First-principles data

CoPt₈ (space group I4/mmm) was studied in PBEsol (remark: doubtful: two programs disagree under PBEsol), where its ΔEf equals -0.03 eV atom⁻¹.

Within CAM-B3LYP+SOC, BeAgAuGeS₄ (space group I4̄) is found to have a calculated energy gap of 4.18 eV.

AlSF (space group P4/nmm) was studied in HSE06, where its average volume per atom equals 14.7 Å^3/atom.

Ag₂Cu₃In (space group P6̄2m) was studied in PET-MAD-S 1.6 (machine-learned potential), where its ΔEf equals 0.11 eV atom⁻¹.

In₂B₄As₃Bi₃ (space group P3m1) was studied in r2SCAN, where its average volume per atom equals 22.0 Å^3/atom.

Within HISS, MgTl2Se4 (space group P-42m) is found to have a calculated energy gap of 1.31 eV.

InGa5P3Sb3 (space group P3m1) was studied in PBEsol, where its lowest optical-branch frequency at the BZ center (negative for an imaginary mode) equals 26.40 cm-1.

InAlMo₂O₈ (space group P3̄m1) was studied in LDA (remark: doubtful: it includes the strain energy of another functional's geometry), where its ΔEf equals -2.35 eV atom⁻¹.

Within r2SCAN+rVV10, MgWSe4 (space group C2/c) is found to have a D_calc of 5.835 g/cm3, an avg. NN distance rNN of 2.445 Å, a unit-cell edge length a of 7.422 Å, a b lattice parameter of 15.72 Å, a c-axis length of 6.227 Å and a conventional-cell β of 124.8 degrees.

Within r2SCAN, SrCaS₆ (space group P4̄) is found to have a conduction-band effective mass of 0.65 m0.

NaYRuH₆ (space group F4̄3m) (-2.4% equibiaxial strain in (111)) was studied in r2SCAN (remark: without LO-TO splitting), where its highest Γ-point phonon frequency equals 1908 cm-1.

Within HSE06, Al3In2P4Sb (space group P1) is found to have a mean Al–neighbor distance (4 nearest neighbors) of 2.445 Å.

Within PET-OMat-S (machine-learned potential), LiZrIrGe (space group F4̄3m) is found to have a B0 of 147 GPa.

Within GAM, AlAsSiS (space group P3m1) is found to have a mean electronic dielectric constant ε∞ of 7.202, a directionally averaged long-wavelength refractive index of 2.684 and an optical birefringence (extraordinary minus ordinary) of -0.578.

Within HSE06, SrCa3Pb2Sn2O12 (space group P1) is found to have a largest normal-mode wavenumber at the simulation cell's Brillouin-zone center of 687.0 cm-1 and an E_mix (ref. Sr₂PbSnO₆ and Ca₂PbSnO₆, both P21/c) of 6.080 meV per atom.

B3N2As (space group P3m1) was studied in TASK, where its DOS near EF (about ±0.2 eV) equals 0.065 states/eV per atom.

KRb3Br3ClF4 (space group Amm2) was studied in r2SCAN, where its mean electronic dielectric constant ε∞ equals 2.622 and its directionally averaged long-wavelength refractive index equals 1.619.

CdHg3ZnSTe4 (space group Cm) was studied in PBEsol, where its calculated energy gap equals 0.00 eV.

Within PBEsol, MgGa₂SnN₄ (space group I4̄2m) (remark: without LO-TO splitting) is found to have a highest Γ-point phonon frequency of 646 cm-1.

AuAl (space group P6₃/mmc) (constrained to the AuSn lattice) was studied in vdW-DF2, where its DOS near EF (about ±0.2 eV) equals 0.587 states/eV per atom and its average Fermi velocity equals 7.244 10⁵ m/s.

Mo₂In₃Sb (space group Fmm2) was studied in HSE06, where its calculated energy gap equals 0.00 eV.

AsSeI (space group P2₁/m) was studied in LDA (remark: doubtful), where its harmonic average of the effective mass of holes over crystal directions equals 0.574 m0.

Within mBJ, half-Heusler TiIrAs (remark: doubtful) is found to have a conduction-band effective mass of 0.63 m0.

InGaSe2I2 (space group Cm) (-1.5% biaxial strain in the (010) plane) was studied in TASK, where its calculated minimum direct energy gap equals 2.029 eV.